Within DD-PBE0 on HSE06 geometries, a Ge–Zn defect pair (Ge$_{Al}$–Zn$_{Al}$) in aluminum nitride AlN (charge +1, spin 1/2, about C1 symmetry, nucleus: Al with 4 N at 1.86 to 1.90 Å, 1.9 Å from the atom with the most spin) is found to have a ²⁷Al nuclear quadrupole coupling constant (NQCC) of -3.99 MHz and a Voronoi spin population of the atom of -0.001 electrons.

Within PBEsol on HSE06 geometries, interstitial Ru in α-Al2O3 [R-3c] (charge +3, spin 1/2, about C1 symmetry, nucleus: Al with 6 O at 1.85 to 1.99 Å, 3.37 Å from the atom with the most spin, the lower in isotropic coupling's size of 2 such) is found to have a ²⁷Al nuclear quadrupole coupling constant (NQCC) of 1.41 MHz and a Voronoi spin population of the atom of 0.004 electrons.